- PbBi₃ [P3̄m1, #164], nonmagnetic calculation: r2SCAN+rVV10 density 10.27 g/cm³, cohesive energy 2.63 eV/atom, states at Fermi level 0.502 per eV per atom
- ferroelectric LiNbO₃: r2SCAN meta-GGA density 4.64 g/cm³, energy above competing phases -27 meV/atom, cohesive energy 6.10 eV/atom; vs measured: density 4.64 g/cm³ (trigonal, X-ray density)
- TiVMoB₆ [P6mm, #183]: r2SCAN meta-GGA density 5.76 g/cm³, energy above competing phases 53 meV/atom, cohesive energy 6.52 eV/atom, states at Fermi level 0.35 per eV per atom
- Mg₁₁HgAs₈ [I4₁, #80]: r2SCAN+rVV10 density 3.73 g/cm³, energy above competing phases 39 meV/atom, cohesive energy 2.94 eV/atom
- Sm₂O₂(O₂) [P3̄m1, #164]: r2SCAN meta-GGA density 6.88 g/cm³, energy above competing phases 125 meV/atom
- Fe₃Al₂B₂ [P2/m, #10]: r2SCAN meta-GGA density 5.82 g/cm³, energy above competing phases 13 meV/atom, cohesive energy 5.08 eV/atom, states at Fermi level 0.24 per eV per atom
- GeMoN₄ [R3m, #160]: r2SCAN meta-GGA density 6.71 g/cm³, energy above competing phases 254 meV/atom, cohesive energy 4.79 eV/atom
- Ba₃Ir₃Al₂ [P6̄2m, #189]: vdW-DF3-opt2 density 8.03 g/cm³, energy above competing phases 342 meV/atom, states at Fermi level 0.80 per eV per atom
- TlScSe₂ [R3̄m, #166]: r2SCAN meta-GGA density 6.47 g/cm³, energy above competing phases -37 meV/atom, cohesive energy 4.25 eV/atom
- α-MoTe₂: r2SCAN+rVV10 density 7.57 g/cm³, energy above competing phases -79 meV/atom, cohesive energy 3.98 eV/atom; vs measured: density 7.7 g/cm³ (hexagonal, 298 K), cohesive energy 4.05 eV per atom (heats of formation)
- BiSbTe2Se [R3m]: r2SCAN+rVV10 density 6.94 g/cm³, energy above competing phases 27 meV/atom, cohesive energy 2.85 eV/atom
- Dy₇S₆F₉ [C2/m, #12], nonmagnetic calculation: r2SCAN+rVV10 density 7.59 g/cm³
- La₄NdRu₄As₂P₂O₆ [I4/mmm, #139]: r2SCAN meta-GGA density 6.94 g/cm³, states at Fermi level 0.263 per eV per atom
- Sc3AsSe2 [C2/c]: r2SCAN meta-GGA density 4.98 g/cm³, energy above competing phases 5 meV/atom, cohesive energy 5.11 eV/atom, states at Fermi level 0.48 per eV per atom
- BaSr₂Hf₆N₉ [P3̄m1, #164]: r2SCAN meta-GGA density 10.27 g/cm³, energy above competing phases 16 meV/atom, cohesive energy 6.56 eV/atom, states at Fermi level 0.22 per eV per atom
- NbMoO4 [P2/c]: r2SCAN+U density 5.91 g/cm³, energy above competing phases -60 meV/atom
- CsNa₄Ba [F4̄3m, #216]: r2SCAN meta-GGA density 1.92 g/cm³, energy above competing phases 44 meV/atom, cohesive energy 1.14 eV/atom, states at Fermi level 0.59 per eV per atom
- AlW(BO₃)₂ [R3̄, #148]: r2SCAN+U density 6.05 g/cm³, energy above competing phases 15 meV/atom
- Na₂Pt₃Sb [P6₃/mmc, #194]: r2SCAN meta-GGA density 11.07 g/cm³, energy above competing phases 27 meV/atom, states at Fermi level 0.40 per eV per atom
- W₂Si₃As₃TeS₃ [P6̄, #174]: r2SCAN+rVV10 density 5.63 g/cm³, energy above competing phases 54 meV/atom, cohesive energy 4.73 eV/atom
- NaSiB₃ [Pnma, #62]: r2SCAN meta-GGA density 2.33 g/cm³, energy above competing phases 150 meV/atom, cohesive energy 4.86 eV/atom
- PrHf₂F₁₁ [Ibam, #72]: r2SCAN meta-GGA density 5.50 g/cm³, energy above competing phases 4 meV/atom
- LiVO₃ [P2₁/c, #14]: r2SCAN meta-GGA density 2.98 g/cm³, energy above competing phases -5 meV/atom, cohesive energy 5.48 eV/atom; vs measured: LiVO3 (monoclinic, C2/c): density 3.0005 g/cm³
- YZrB₄ [P6/mmm, #191]: r2SCAN meta-GGA density 5.55 g/cm³, energy above competing phases -6 meV/atom, cohesive energy 6.61 eV/atom, states at Fermi level 0.23 per eV per atom